Task: estimate the r2SCAN shifted to the HSE06 gap result for H6 K4 Ru1 (R-3c).
Answer: refractive index at long wavelengths 1.79, electronic permittivity 3.21, refractive index at 589 nm 1.86, birefringence at long wavelengths 0.005, birefringence at 589 nm 0.005 and onset of direct absorption at 1 per μm 2.95 eV

Q: What does r2SCAN+rVV10 give for F3 O2 Re1 (P2_1/c)?
A: The shear modulus is 15.4 GPa, the Young's modulus is 36.8 GPa, the Poisson ratio is 0.20, the density is 5.81 g/cm³, the hydrostatic bulk modulus is 20.0 GPa and the universal anisotropy index is 0.59.

Task: estimate the r2SCAN result for Au4 Mg1 Pd3 (C222).
Answer: states at Fermi level with spin-orbit coupling 0.36 per eV per atom

Task: estimate the r2SCAN result for Ni9 Sb1 Ti2 (P4/mmm).
Answer: reflectance (450 nm) 62 %, reflectance (550 nm) 62 %, reflectance (633 nm) 64 % and reflectance (650 nm) 64 %

Task: estimate the r2SCAN result for Sn3 Sr5 (I4/mcm).
Answer: interband ε2 (3 eV) 8.4 and interband ε2 (5 eV) 4.6

Q: What does r2SCAN give for Cu2PtO5 (C2/c)?
A: The bulk modulus is 182 GPa.

Task: estimate the r2SCAN+rVV10 result for Cs1 Fe1 S2 (Immm) (remark: elastically unstable).
Answer: elastic constant (C44) -1.9 GPa, elastic constant (C55) 9.7 GPa and elastic constant (C66) 5.5 GPa

Q: What does r2SCAN+U give for Mn1 O6 Sr2 Ti1 (P4/mmm)?
A: The distance to the next valence band of its spin is 0.00 eV.